Formula; Symmetry; System; Theory; Remark; Result
N2H8K10NaZn6RhF28; P1, triclinic; -; the Bethe-Salpeter equation (on r2SCAN's bands); -; "Eb^BSE (lowest singlet exciton) 4.368 eV; energy difference ΔE between the first non-dark singlet state and the lowest singlet state 3858 meV; ΔEST 573.1 meV"
PtBa2Te; Fm-3m, cubic; temperature: 600, bands: hse06, carriers: electrons, doping: 19; r2SCAN's bands fitted to HSE06's (with spin-orbit coupling); -; bandgap of the input band structure (HSE06 with SOC) 1.42 eV
Th2SCl2; R-3m, rhombohedral; -; r2SCAN+rVV10; -; atomic volume 26.1 Å³/atom
Ge31Si; P3m1, trigonal; wavelength: 940, thickness: 600, diameter: 5, bias: 1.2, gap: HSE06, bands: hse06; a photodiode's simulation (drift-diffusion, with HSE06's gap and carriers and r2SCAN's spectrum); -; "bandwidth (BW) as a photodiode 136.29 GHz; QE at 940 nm 79 %; product of 3 dB bandwidth and QE 107.31 GHz; photodiode saturation current density 57763.8 A/cm²"
W2ReO8F; C2/m; -; DFT-PBEsol; -; B0 229 GPa
Sn8LiRb4TeI2Cl17; P1, triclinic; -; HSEsol; -; ΔHf -1.25 eV/atom
NbSb3O7; P-1, triclinic; -; r2SCANh; without LO-TO splitting; top zone-centre optical mode 872 1/cm
ordered Zr0.25Ti0.75N; Cmmm, orthorhombic; spin-orbit: if heavy; linear response in r2SCAN; -; λep 0.82